Calculated properties

Mo((CH₃)₃CN)* on Mo(321) was studied in optB88-vdW//rev-vdW-DF2 (remark: the same calculation in rev-vdW-DF2 missed its lab check), where its reaction energy to form it from solid molybdenum and gaseous CH₄, NH₃ and H₂ equals 1.15 eV.
the Sc + Sn system (two neutral atoms in free space) (lowest electronic state found, relative to the separate atoms) was studied in scalar-relativistic Hartree-Fock (remark: not checked against measurements), where its interaction potential at an internuclear distance of 2 Å equals 4.729 eV, its interaction potential at an internuclear distance of 2.2 Å equals 1.749 eV and its interaction potential at an internuclear distance of 2.4 Å equals 0.166 eV.
Within LAK + Boltzmann transport with a constant mean free path, CsCl-type CaTl [Pm-3m] (r2SCAN structure) (remark: the same calculation in r2SCAN missed its lab check) is found to have a 295 K ordinary Hall coeff. (low field, − for electrons, + for holes) of 0.492 ×10⁻¹⁰ m³/C.
Interstitial B in ferroelectric LiTaO3 [R3c] was studied in r2SCAN with HSE06 band edges (remark: a lower state may be missing; the host's gap is unsure), where its (+/3+) transition level above the valence band equals 4.62 eV, its (+/3+) transition level below the conduction band equals 0.81 eV, its (-/+) transition level above the valence band equals 5.00 eV and its (-/+) transition level below the conduction band equals 0.44 eV.
Within harmonic transition-state theory on RPBE//rev-vdW-DF2, the reaction Al(CH3CH(CH2)CH3)2* + TiCl4* → Al(CH3CH(CH2)CH3)2Cl* + TiCl3* on Al-terminated γ-TiAl(110) (remark: may include the slab's own magnetism; the program warned about an electronic state) is found to have a log10 of the reverse rate constant in s⁻¹ at 300 °C, per site at unit coverages of 10.6.
Within GGA-PBEsol, Ce-alloyed polar Pca2₁ Hf₀.₅Zr₀.₅O₂ with Ce on 6.25% of cation sites ((001) film at -1% biaxial strain, one quasi-random Hf15Zr15Ce2O64 cell) (remark: not checked against measurements) is found to have an orientationally averaged static dielectric constant, clamped cell of 24.6, a κ along the surface normal of the film (static, fixed strain) of 26.0, an average high-frequency dielectric constant ε∞ of 5.50, an εa at fixed strain (static, long axis) of 21.5, a clamped static relative permittivity along b of 26.3 and a static dielectric constant along the polar c axis at fixed strain of 26.0.
Within one-shot HSE06 on r2SCAN+rVV10 orbitals and geometries, a free-standing (100) film of 8 cation layers cut from anatase (I41/amd) TiO2 (bare) (remark: not checked against measurements; one-shot gaps come out too wide in this compound; the k-mesh can miss a band edge) is found to have a depth of the conduction band minimum below the vacuum level, averaged over both faces of 3.94 eV and a calculated E_gap (counting any surface states) of 4.14 eV.
Within HSE06 band edges on the r2SCAN+rVV10 line-up, a wurtzite GaN(0001) capacitor with Zr-terminated ZrB₂(0001) electrodes under short-circuit boundary conditions (8 cation planes thick, AlB2-type ZrB2 strained to fit the film, abrupt single-domain model) (remark: this method missed its lab check; carriers spilled into the film in r2SCAN+rVV10, so barriers and fields reflect a pinned band edge, not the interface; in GaN, electron barriers came out too high and hole barriers too low) is found to have an electron Schottky barrier height with polarization pointing away from the interface of -0.68 eV, an electron injection barrier at the electrode to which the polarization points of 0.99 eV, a hole Schottky barrier height with polarization pointing away from the interface of 3.90 eV and a Schottky barrier for holes ΦBp (P toward the contact) of 2.23 eV.
the fourth transition state in the aqueous cleavage of the Si-N bond of SiF3-NH2 (a cluster model of silicon nitride) by HF2⁻ (3 further explicit waters, etchant at 1 mol/L, associative path; at this point: Si-N breaks and H transfer) was studied in ωB97M-V/SMD//B3LYP-D4, where its Si(central)–N(leaving) Wiberg index equals 0.06, its IAO atomic charge at the Si centre equals 2.04 e and its charge of the departing N atom in the intrinsic atomic orbital basis equals -0.87 e.
a free-standing (112) film of 8 cation layers cut from tetragonal (P42/nmc) ZrO2 (indexed on a 3.6 × 3.6 × 5.2 Å cell, with 3 H2O taken up on each face per 37 Å² cell) was studied in r2SCAN+rVV10 (remark: not checked against measurements; it may have no barrier to the lower form; only metastable), where its energy with respect to the bulk monoclinic (P21/c) phase and isolated H₂O at 0 K equals 8.2 meV per cation and its excess energy over the most stable geometry identified for the same slab equals 64 meV per cation.
the CH₂C(O)CHCHC(CC)CC/Ru(101̄1) adsorption system was studied in optB88-vdW//rev-vdW-DF2 (remark: the same calculation in rev-vdW-DF2 missed its lab check), where its ΔEf (vs. CH₄(g), H₂O(g), H₂(g)) equals 9.29 eV.
Within ωB97M-V//r2SCAN+rVV10, SiH2(NEt2)2 adsorbed on fluorinated monoclinic HfO2(-111), with 18.3 F per nm² (coverage 0.57 per nm², intact) (remark: not checked against measurements; the surface is metastable, as it has a lower form; a bond of the surface opens) is found to have an E_slab+ads − E_slab − E_ads,free of -1.33 eV.
An O atom (bonded to 3 In and 1 Zn at 2.07 to 2.28 Å) in amorphous In-Ga-Zn oxide (In:Ga:Zn = 3:1:2) (defect-free, quenched sample 3) was studied in HSE06 on r2SCAN geometries (remark: such values missed their lab check; a learned potential made the glass), where its nuclear quadrupole coupling constant C_Q of ¹⁷O equals 4.23 MHz.
Within rev-vdW-DF2//r2SCAN+rVV10, WCl5 adsorbed on Si(100)-(2×1), with one OH and one H on each dimer, and every OH on the same side of the row (coverage 0.85 per nm², intact) (remark: not checked against measurements) is found to have an E_slab+ads − E_slab − E_ads,free of -1.37 eV.
The reaction HF(g) → HF(surface, split or whole) on HF-exposed β-Si₃N₄(0001) with 6.0 NH₂/nm² and 6.0 NH/nm², after 1.3 HF/nm² had adsorbed (1.50 nm² cell) was studied in r2SCAN+rVV10 (remark: not checked against measurements), where its mean differential reaction energy over the range from zero to this coverage equals -1.13 eV and its mean reaction energy between 0.7 nm⁻² and this coverage equals -1.28 eV.
Within RPBE on rescaled r2SCAN geometries, a freestanding 0.95-nm-diameter nanowire oriented along the [010] direction of TiSi₂ [Fddd] (with a the shortest axis and c the longest, 42 atoms per repeat, as Ti14Si28, 300 K, current along the wire) (remark: not checked against measurements; partly reconstructed from the ideal cut) is found to have a ballistic conductance of 3.49 G₀, an area-specific ballistic conductance G_bal/A of 0.372 ×10¹⁵ S/m², a conductance per unit cross section relative to bulk in the ballistic limit of 0.635 and a fraction of bulk conductivity at the same constant scattering time of 0.228.
the gas-phase dissociative electron attachment e⁻ + SiH2Ph → SiH2⁻ + Ph was studied in ωB97M-V//ωB97X-D3(BJ) (remark: not checked against measurements), where its reaction threshold energy from thermochemistry at 0 K equals 2.18 eV.
Within a collision-limit estimate on PBE0-D3(BJ) with Lindemann falloff, the gas-phase reaction Al(CH3O)(CH3)2 → Al(CH3)2 + CH3O (remark: not checked against measurements) is found to have a log10(k_max / s⁻¹) at 300 °C in 100 Pa N₂, with k_max an upper bound on the rate constant of -23.5.
Within PW6B95-D3(BJ)//ωB97X-D3(BJ), the vapor-phase conversion of PtCl₂(CO) into Pt(SiH₃)₂Cl₂(CO) via Si₂H₆ oxidative addition (remark: the same calculation in ωB97M-V missed its lab check on transition metals' reaction enthalpies; a species has a lower, rearranged form) is found to have a 298 K reaction enthalpy of -167.7 kJ mol⁻¹.
Interstitial H next to interstitial N in wurtzite AlN [P63mc] (in its lowest form at each charge) was studied in HSE06 hybrid DFT (remark: not checked against measurements), where its change in defect formation energy at -1.5% volumetric strain under hydrostatic deformation, charge state -2, Fermi level at the VBM equals 257 meV, its change in defect formation energy at +1.5% volumetric strain under hydrostatic deformation, charge state -2, Fermi level at the VBM equals -255 meV, its ΔE_form (-2% biaxial strain, (001) plane, q = -2, EF at VBM) equals 886 meV, its ΔE_form (+2% biaxial strain, (001) plane, q = -2, EF at VBM) equals -921 meV, its change in defect formation energy at -1% strain under uniaxial stress along [100] for charge state -2, most favorable orientation, Fermi level at the VBM equals 167 meV and its change in defect formation energy at +1% strain under uniaxial stress along [100] for charge state -2, most favorable orientation, Fermi level at the VBM equals -170 meV.
Within DD-RSH-CAM, Ta on Al's site in YAl3N4 [Cm] (an ordered alloy, on the 2a site with 4 N neighbours at a mean 1.95 Å) is found to have a minimum Ta–N interatomic distance in charge state -1 of 1.93 Å and a Ta dopant offset from the lattice site at q = -1 of 0.33 Å.
substitutional aluminum (Al_Ga) with additional hydrogen near the a-HfO₂/a-InGaZnO₄ heterointerface (6.4 Å into the amorphous InGaZnO4 from interface 1) was studied in HSE06 hybrid DFT (remark: one site in one model; not checked against measurements), where its binding energy of H relative to a free H atom (positive if bound), Fermi level at the VBM of amorphous InGaZnO₄ equals 5.40 eV, its binding energy Eb referenced to an isolated H atom, positive for a bound state, for the Fermi level at the middle of the amorphous InGaZnO₄ band gap equals 4.09 eV and its energy gain on capture of a free H atom (positive if bound), Fermi level at the a-InGaZnO₄ conduction band minimum equals 2.78 eV.
Within r2SCAN meta-GGA, Co at the Σ7 (321)[-111] symmetric tilt grain boundary in fcc Cu (one solute atom per 0.96 nm²) (remark: this method missed its lab check) is found to have a solute binding energy at the most stable site relative to a substitutional site in bulk Cu, negative if bound of -0.02 eV.
dissociation of adsorbed SiFI₂ into adsorbed SiFI and an adsorbed I atom on Si-terminated IrSi(011) (axes b < a < c) was studied in rev-vdW-DF2 (remark: the saddle has no imaginary mode on a rigid slab), where its silicon-iodine distance in the activated complex (bond being broken) equals 2.78 Å, its net Bader charge of the adsorbate at the transition state equals 0.19 e and its ZPE correction to the forward barrier equals -0.01 eV.